Q: What does MS-PBEl give for TiNbAl4 (Amm2)?
A: The DOS within ~0.2 eV of EF is 0.408 states/eV per atom.